Calculated properties

At the r2SCAN+rVV10 level, the Mo/o-Hf0.5Zr0.5O2/Mo stack in short circuit ((001)-oriented Pca2_1 film, (110)-oriented metal) (8 cation planes thick, ordered alloy, bcc Mo strained to fit the film, single domain, polarization counted from cubic fluorite, with In in place of all the outermost cations and 1/2 O removed for each outermost cation at its top interface, polarized away from the top interface) (remark: not checked against measurements) shows a mean cation–anion relative polar displacement along the plane normal in the bulk of 0.29 angstrom. At the r2SCAN+rVV10 level, a shorted capacitor of wurtzite Al0.67Sc0.33N (0001) between Ti-ended TiN(111) electrodes (8 cation planes thick, ordered alloy with zigzag chains of the rarer cation, rock-salt TiN strained to fit the film, abrupt single-domain model, with 1 N removed and 1 O added for each outermost cation at its top interface, polarized toward the top interface) (remark: not checked against measurements) shows a mean cation–anion relative polar displacement along the plane normal in the bulk of 0.50 angstrom. At the r2SCAN+rVV10 level, a wurtzite Al0.67Sc0.33N(0001) thin-film capacitor with its top and bottom Mo(110) electrodes shorted together (8 cation planes thick, ordered alloy with zigzag chains of the rarer cation, bcc Mo strained to fit the film, single domain, with Ga in place of all the outermost cations at its top interface, polarized away from the top interface) (remark: not checked against measurements) shows a mean cation–anion relative polar displacement along the plane normal in the bulk of 0.50 angstrom. According to r2SCAN+rVV10, a wurtzite ZnO(0001) capacitor with Re(0001) electrodes under short-circuit boundary conditions (N = 8 cation planes, hexagonal close-packed Re strained to the film, monodomain) (remark: not checked against measurements) has a mean cation–anion relative polar displacement along the plane normal in the bulk of 0.63 angstrom.